DFT (r2SCAN) gives LiMgIn2P3 (space group I-4m2) a volume of 22 Å³/atom.